Computed values

rhombohedral Sn2Pb2SSeTe2 [R3m] (2 + 2 superlattice) was studied in r²SCAN, where its density equals 6.962 g/cm³, its mean distance to the nearest neighbour equals 3.027 Å, its lattice constant a equals 4.399 Å, its lattice constant c equals 43.47 Å, its mean distance from Pb to its 6 nearest neighbours equals 3.154 Å and its mean distance from Sn to its 6 nearest neighbours equals 3.096 Å.
Within LDA, LaScAl2O6 [P4/mmm] (2 + 2 superlattice) (remark: doubtful: it includes the strain energy of another functional's geometry) is found to have an energy of formation of -3.48 eV/atom.